First-principles data

[r2SCAN+U] Mg2CoWO6 (#146): total magnetic moment per atom = 0.00 μB per atom
[r2SCAN] BaCu2ThTe4 (#12): r2SCAN electronic dielectric constant = 8.76
[PBEsol] BaCuSb (#194): ΔH_f = -0.70 eV/atom
[r2SCAN] ThFe2Al3 (Cmmm): volume per atom = 17.1 Å3/atom